First-principles data

## MgGaAlSeSTe2 (space group P1), (010)-plane biaxial strain: +1%
r²SCAN results
theoretical Eg: 2.25 eV

## WZ AlAs
HSE06 results
theoretical Eg: 2.43 eV
expt.: AlAs (zinc blende, F-43m): band gap = 2.15 eV (300 K, indirect)

## Mg2PtO4 (space group Cmmm)
PBEsol results
theoretical Eg: 1.90 eV

## LuAgSn (space group P6_3mc)
WC results
theoretical Eg: 0.00 eV

## ZrAuAl (space group F-43m)
DD-r2SCANH results
theoretical Eg: 0.89 eV

## KNbO3 (space group P4mm), ε = +2% along [001], all other strain components zero
HSE06 results
theoretical Eg: 2.96 eV

## SrMgO2 (space group P4/nmm), using the BaMgO2 cell parameters
GW (G0W0@r2SCAN) results
theoretical Eg: 4.71 eV

## Nb2VMn3 (space group P4/mmm), +3% biaxial strain in the (110) plane
HSE06 results
theoretical Eg: 0.00 eV

## TiSiO4 (space group I-4m2)
HSE06 results
theoretical Eg: 5.83 eV

## ScZrRuCo (space group P4mm), (100)-plane biaxial strain: -1.2%
TPSS results
theoretical Eg: 0.00 eV

## BaAu2 (space group P6/mmm), using the BaCu2 cell parameters
PBEsol results
theoretical Eg: 0.00 eV

## Sr2PdO3 (space group Immm)
r²SCAN results
theoretical Eg: 0.58 eV